We ran RPBE//r²SCAN+rVV10 on the clean Cu(110) surface after uptake of 8.4 Cl atoms/nm² (surface unit cell of 0.72 nm²) (remark: r2SCAN+rVV10 missed its lab check on level shifts) and found that its work function is 5.77 eV and its change in work function from the unmodified surface is 1.48 eV. When a suspended (111)-oriented film, 0.67 nm in thickness, of iridium (Ir) [No. 225] (slab of 3 atomic layers, ordered N adlayer (7.8 atoms/nm²) on the top surface) is calculated with r2SCAN (remark: this method missed its lab check on elements' work functions; the adsorbed layer is unstable against desorbing as molecules), the work function Φ averaged over both faces is 5.90 eV. We ran r²SCAN+rVV10 on Al grown pseudomorphically on Ru(0001) (3-monolayer film) and found that its work function is 4.05 eV, its shortest bond from the contact layer to a substrate Ru atom is 2.59 angstrom and its magnitude of the topmost atomic layer's Hirshfeld magnetic moment per atom (spin only) is 0.00 Bohr magnetons. When AlF adsorbed on W(110) (1.14 nm² surface supercell) is calculated with rev-vdW-DF2, the work function at a coverage of 0.9 per nm² is 5.51 eV, the Bader net charge per adsorbed species (mean) at 0.9/nm² is 0.55 e, the work function at a coverage of 7.0 per nm² is 4.82 eV, the Bader net charge per adsorbed species (mean) at 7.0/nm² is 0.58 e, the work function at a coverage of 8.8 per nm² is 5.47 eV and the Bader net charge per adsorbed species (mean) at 8.8/nm² is 0.62 e. When a suspended (10-10)-oriented film, 0.76 nm in thickness, of tantalum nitride (TaN) [No. 187] (asymmetric slab of 6 atomic layers, Ta-terminated top surface) is calculated with r2SCAN (remark: this method missed its lab check on elements' work functions), the work function Φ averaged over both faces is 5.39 eV. We ran r2SCAN on a suspended (111)-oriented film, 0.92 nm in thickness, of titanium aluminide (TiAl) [No. 123] (4-atomic-layer film, indexed in the four-atom cell setting) (remark: this method missed its lab check on elements' work functions; magnetic here, unlike the bulk, perhaps spuriously) and found that its work function is 4.33 eV. When CH adsorbed on Co/Si-terminated CoSi(100) (1.17 nm² surface supercell) is calculated with rev-vdW-DF2, the work function at a coverage of 0.9 per nm² is 4.69 eV, the Bader net charge per adsorbed species (mean) at 0.9/nm² is -1.59 e, the work function at a coverage of 3.4 per nm² is 4.39 eV, the Bader net charge per adsorbed species (mean) at 3.4/nm² is -1.57 e, the work function at a coverage of 5.1 per nm² is 4.19 eV and the Bader net charge per adsorbed species (mean) at 5.1/nm² is -1.57 e. We ran r²SCAN+rVV10 on pseudomorphic Ir on Pd(100) (2 monolayers) (remark: the program warned about an electronic state; the slab's magnetism may be an artefact) and found that its work function is 5.86 eV, its shortest bond from the contact layer to a substrate Pd atom is 2.75 angstrom, its atoms-in-molecules (AIM) charge per atom of the first layer is 0.06 e, its magnitude of the topmost atomic layer's Hirshfeld magnetic moment per atom (spin only) is 0.14 Bohr magnetons and its d-band center of the topmost atomic layer (E_F = 0) is -2.22 eV. We ran rev-vdW-DF2 on single palladium adatom on suspended monolayer TaS2 (1H polytype) without defects (adsorption configuration, supercell of 48 atoms excluding the adatom) and found that its work function Φ from the vacuum level on the atom's side is 5.70 eV. When a free-standing 1.18 nm thick (111) film of Al3Sc [Pm-3m] (5 atomic layers, with 3.5 F atoms/nm² adsorbed in an ordered layer on the top face) is calculated with PBEsol on rescaled r²SCAN geometries (remark: this method missed its lab check on elements' work functions), the work function Φ averaged over both faces is 4.32 eV. We ran r²SCAN+rVV10 on pseudomorphic Co on bare TiN(111), ending in Ti (3 monolayers) (remark: the slab's magnetism may be an artefact) and found that its work function is 4.04 eV, its shortest bond from the contact layer to a substrate Ti atom is 2.65 angstrom, its atoms-in-molecules (AIM) charge per atom of the first layer is -0.54 e, its magnitude of the topmost atomic layer's Hirshfeld magnetic moment per atom (spin only) is 2.14 Bohr magnetons and its d-band center of the topmost atomic layer (E_F = 0) is -1.97 eV. When one Cu adatom on unsupported graphene with one missing C atom, under 4% biaxial tension (adsorption configuration, supercell of 71 atoms excluding the adatom) is calculated with r²SCAN+rVV10, the work function Φ from the vacuum level on the atom's side is 4.51 eV.